With PBEsol ΔSCF on r2SCAN+rVV10 geometries, we obtain for a C atom (in C2H6N; bonded to 3 H and N; one of 2 alike) of the adsorbed product of the step Hf(NMe2)4 → Hf(NMe2)3* + NMe2* on clean GaN(10-10) slab (areal coverage of 1.01 per square nanometer) (remark: not checked against measurements; the product may have lower forms) a core-level C 1s binding-energy shift (relative to C bonded to 3 H and N in gaseous Hf(NMe2)4, a mean over 8 such atoms) of -0.56 eV.
With ωB97X-D3(BJ), we obtain for the saddle point for the gas-phase SiH2I2 + PH3 → PH2SiH2I + HI protonolysis reaction (reaction path with spin multiplicity 1) a H-I distance (forming bond) of 2.02 Å and a H-I Mayer bond order (forming bond) of 0.38.